DFT results

[rMS-RPBEl] P2Pt2Y (P4/nmm, tetragonal): volume = 17.0 Å³ per atom
[SevenNet-0 (machine-learned potential)] CaO6Ru2Sr (C2/m, monoclinic): volume = 12.0 Å³ per atom
[r2SCAN] Pd2CoSn4 (C2/m), +3% biaxial strain in the (001) plane: lattice constant a = 13.57 Å, lattice constant b = 3.790 Å, lattice constant c = 6.340 Å, density = 8.658 g/cm³, mean distance to the nearest neighbour = 2.603 Å, shortest distance from Pd to its first shell of neighbours = 2.717 Å
[r2SCAN] CsVCl6 (C2/m) (remark: doubtful): hole mass (harmonic mean over directions) = 2.182 m_e
[r²SCAN+rVV10] Ta5VPtSb (Pmm2): magnetic moment = 0.26 μB per atom
[PBEsol+D3] β-oxygen (O): hole mass (harmonic mean over directions) = 3.354 m_e, largest spin moment on one atom = 1.000 μB
[PBEsol] Co3Fe2Mn5 (P4/mmm, tetragonal), (100) plane strained biaxially by +1%: magnetic moment = 1.79 μB per atom
[r2SCAN] ordered AlAs0.8Sb0.2 (I-4, tetragonal), uniaxial strain ε = +2.25% along [001]: electron effective mass = 0.33 electron masses
[r²SCAN+rVV10] C2PbSi (Pmm2, orthorhombic), at 1.5 GPa: lattice constant a = 2.665 Å, lattice constant b = 3.119 Å, lattice constant c = 7.333 Å, density = 7.065 g/cm³, mean distance to the nearest neighbour = 1.886 Å, shortest distance from Pb to its first shell of neighbours = 2.519 Å
[rev-vdW-DF2] BrCr2ITe2 (Pmm2, orthorhombic), spins antiparallel between neighbouring (110) planes: volume = 27.8 Å³ per atom
[HSE06] Rb5CuBiSb (R3m): calculated band gap = 0.93 eV
[r2SCAN] Hg2Cd2S3Te (Cm): reflectance at 589 nm = 24.99 %, refractive index at 589 nm = 2.872, extinction coefficient at 589 nm = 0.569, refractive index at 193 nm = 1.941, extinction coefficient at 193 nm = 1.551